DFT results

Ba1 O3 P1 [P21/c, no. 14] (under uniaxial strain of +1.5% in the [100] direction) was studied in GGA-PBEsol, where its first-shell Ba bond distance (max.) equals 2.975 angstrom and its average transverse strain equals -0.502 %.

Within r²SCAN, BaPbZr2O6 [Pmm2] (+2% biaxial strain in the (001) plane) is found to have a first-shell Ba bond distance (max.) of 3.127 angstrom and a strain along the (001) plane normal of -1.346 %.

Ba2 In1 Se5 Y1 [Cmc21, no. 36] was studied in r²SCAN, where its first-shell Ba bond distance (max.) equals 3.884 angstrom.

Ba3 O9 Ti2 Zr1 [Amm2, no. 38] (biaxial ε_∥ = +3%, (100) plane) was studied in GGA-PBE, where its first-shell Ba bond distance (max.) equals 3.370 angstrom and its strain along the (100) plane normal equals -1.972 %.

Within GGA-PBE, Ba1 Co1 O1 S1 [Cmcm, no. 63] (biaxial ε_∥ = -2%, (100) plane) is found to have a first-shell Ba bond distance (max.) of 3.293 angstrom and a strain along the (100) plane normal of 1.355 %.

Ba1 Fe2 O8 P2 [P-1, no. 2] (under uniaxial strain of +1.6% in the [010] direction) was studied in r²SCAN, where its first-shell Ba bond distance (max.) equals 3.586 angstrom and its average transverse strain equals -0.814 %.

Within GGA-PBEsol, Ba1 O3 Pd1 Sr1 [Imm2, no. 44] (P = 12 GPa) is found to have a first-shell Ba bond distance (max.) of 2.700 angstrom and a dilatation ΔV/V of -9.186 %.

Ba2 Ge4 Ni5 [C2/m, no. 12] (biaxial ε_∥ = +0.8%, (010) plane) was studied in r²SCAN, where its first-shell Ba bond distance (max.) equals 4.115 angstrom and its strain along the (010) plane normal equals -0.393 %.

Within GGA-PBE, Ba2 I2 O1 [Ibam, no. 72] (biaxial ε_∥ = -0.75%, (001) plane) is found to have a first-shell Ba bond distance (max.) of 2.541 angstrom and a strain along the (001) plane normal of 0.401 %.

Ba1 Cd2 S3 [Cmmm, no. 65] (P = 1 GPa) was studied in GGA-PBEsol, where its first-shell Ba bond distance (max.) equals 3.291 angstrom and its dilatation ΔV/V equals -2.842 %.

Ba2 O9 Sr1 Ti3 [Cmmm, no. 65] (biaxial ε_∥ = -2%, (001) plane) was studied in GGA-PBEsol, where its first-shell Ba bond distance (max.) equals 2.803 angstrom and its strain along the (001) plane normal equals 1.411 %.

Within r²SCAN, Ba1 Hf2 O6 Sr1 [Imm2, no. 44] is found to have a first-shell Ba bond distance (max.) of 3.175 angstrom.

Within GGA-PBE, CsBaSb4 [Pm] (+1% biaxial strain in the (100) plane) is found to have a first-shell Ba bond distance (max.) of 4.359 angstrom and a strain along the (100) plane normal of -0.790 %.

Within GGA-PBE, BaTiO3 [Amm2] (-3% biaxial strain in the (001) plane) is found to have a first-shell Ba bond distance (max.) of 3.123 angstrom and a strain along the (001) plane normal of 1.855 %.

Within GGA-PBE, perovskite BaZrS3 [Pnma] (-4.5% biaxial strain in the (010) plane) is found to have a first-shell Ba bond distance (max.) of 3.624 angstrom and a strain along the (010) plane normal of 4.703 %.

Ba1 O6 Pb1 Sr1 Ti1 [Pmm2, no. 25] (biaxial ε_∥ = +0.8%, (001) plane) was studied in r²SCAN, where its first-shell Ba bond distance (max.) equals 3.072 angstrom and its strain along the (001) plane normal equals -0.762 %.